{"compound": "CaPbMnCl6", "space_group": "P-31c", "method": "r²SCAN+U+rVV10", "nearest-neighbour bond length d(Mn–Cl) [angstrom]": 2.54, "nearest-neighbour bond length d(Ca–Cl) [angstrom]": 2.72, "nearest-neighbour bond length d(Pb–Cl) [angstrom]": 2.89}